Calculated properties

At the rev-vdW-DF2 level, SiHCl$_2$ on Cp-covered CoSi(100) (mixed Co/Si termination, initially 1.9 Cp ligands per nm²) (1.56 nm² of surface per periodic cell) shows a shortest bond from adsorbate Si to surface Co of 2.24 Å, a shortest bond from adsorbate Si to surface Si of 2.66 Å, a shortest bond from adsorbate H to surface Co of 1.59 Å, a longest Cl-Si bond length within the adsorbate of 2.14 Å and a Si-H bond length within the adsorbate of 1.75 Å.